First-principles data

formula & symmetry & theory & total oscillator strength of the first bright excitonic transition [per nm³] & singlet–triplet energy gap ΔE_ST [meV] & f_osc (first bright exciton, optimal polarization) [per nm³] & Bethe-Salpeter binding energy E_b of the first singlet exciton [eV] & splitting between the lowest singlet and the lowest bright exciton [meV] \\
\hline
WOBr4 & I4, no. 79 & the Bethe-Salpeter equation (on r2SCAN's bands) & 1.92 & 663.1 & 2.9 & 0.452 & 38 \\